Task: estimate the r2SCAN result for Ca on Zr's site in HfZrO4 (Cmmm).
Answer: unpaired electrons (charge 0) 0.0, unpaired electrons (charge -1) 1 and unpaired electrons (charge -2) 0.0